First-principles data

formula  symmetry  system  method  remark  result
GeNiPd  No. 129  -  DFT (r2SCAN)  -  density of states within about 0.2 eV of the Fermi level 0.161 states/eV per atom
MnPd2PtNi4  P4/mmm  -  DFT-PBEsol  -  bulk modulus 202 GPa
CdNaPbSb  No. 216  -  MACE-MPA-0 (machine-learned potential)  -  lowest optical phonon at the zone centre (negative if imaginary) 58.78 cm⁻¹
GaRu<sub>2</sub>W  No. 123  -  MACE-MPA-0 (machine-learned potential)  -  bulk modulus 264 GPa
ordered Hf<sub>0.5</sub>Ti<sub>0.5</sub>NbO<sub>4</sub>  No. 10  -  DFT (r2SCAN)  -  density of states within about 0.4 eV of the Fermi level 0.334 states/eV per atom; spin polarisation near the Fermi level 70.14 %; largest spin moment on one atom 0.640 μB
Ba<sub>2</sub>SrTe<sub>4</sub>Y  No. 10  -  r²SCAN+SOC  -  density of states within about 0.2 eV of the Fermi level 0.309 states/eV per atom
TaPd6Sb  P4/mmm  -  WC  -  calculated band gap 0.0 eV
C<sub>6</sub>Nb<sub>3</sub>Si<sub>2</sub>W  No. 156  -  DFT (r2SCAN)  -  volume 13 Å³/atom
ordered W<sub>0.5</sub>Mo<sub>0.5</sub>O<sub>3</sub>  -  freestanding sheet, +0.8% equibiaxial in-plane strain  DFT-PBEsol  doubtful  ionization energy 8.2 eV
ZrMn4In  F-43m  spins tetrahedral  HSEsol  -  density of states within about 0.2 eV of the Fermi level 0.502 states/eV per atom; largest spin moment on one atom 3.087 μB
W2Fe3Si  P63/mmc  spins parallel  DFT-PBEsol  -  lattice constant a 4.697 Å; lattice constant c 7.561 Å; density 12.95 g/cm³; mean distance to the nearest neighbour 2.442 Å
Ba2SeH2  I4/mmm  +1.6% uniaxial strain along [100], other dimensions held  hybrid DFT (HSE06)  -  calculated smallest direct gap 2.942 eV; energy relative to the unstrained cell 1.380 meV/atom; uniaxial stress, positive in tension 1.246 GPa
MoPd  No. 51  -  RPA@r²SCAN  -  energy of formation -0.1 eV/atom
InAlO3  R3c  -0.5% biaxial strain in the (0001) plane  PET-MAD-S 1.6 (machine-learned potential)  -  energy relative to the unstrained cell 0.805 meV/atom; mean in-plane stress, positive in tension -2.519 GPa
AsCdCs<sub>2</sub>K<sub>2</sub>P  No. 166  ordered R-3m structure with 100% unlike-atom pairs  DFT (r2SCAN)  -  energy of formation -0.5 eV/atom
NaLaTi<sub>2</sub>O<sub>6</sub> (sodium lanthanum titanate)  No. 123  +2% (100) biaxial strain  DFT (r2SCAN)  -  volume 12 Å³/atom
Bi<sub>2</sub>Ge<sub>2</sub>Te<sub>5</sub>  No. 1  ordered P1 structure with 44% unlike-atom pairs  DFT (r2SCAN)  -  energy relative to the Cm order -2.713 meV/atom
ScSi<sub>4</sub>TiZr<sub>4</sub>  No. 83  -  hybrid DFT (HSE06)  -  energy of formation -0.9 eV/atom
Nb<sub>2</sub>Rb<sub>3</sub>S<sub>11</sub>  No. 15  using the K<sub>3</sub>Nb<sub>2</sub>S<sub>11</sub> cell parameters  DFT-PBEsol  -  calculated band gap 1.4 eV
CuScSeTe  R3m  on the lattice of CuGaSeTe  MN12-L  doubtful  mean Fermi velocity 1.789 10⁵ m/s
GaInSe<sub>3</sub>TeZn  No. 1  -  DFT (r2SCAN)  -  calculated band gap 1.5 eV
C<sub>4</sub>H<sub>9</sub>N<sub>5</sub>  No. 15  -1.5% (001) biaxial strain  HSE06+D3  -  calculated smallest direct gap 6.968 eV; energy relative to the unstrained cell 0.627 meV/atom; mean in-plane stress, positive in tension -0.550 GPa
B<sub>2</sub>Ni<sub>3</sub>Sm  No. 191  -  PBEsol+SOC  -  density of states within about 0.2 eV of the Fermi level 1.597 states/eV per atom; largest spin moment on one atom 5.344 μB; largest orbital moment on one atom, in size 2.025 μB
F<sub>6</sub>IrMg  No. 148  -  SevenNet-0 (machine-learned potential)  -  energy of formation -2.2 eV/atom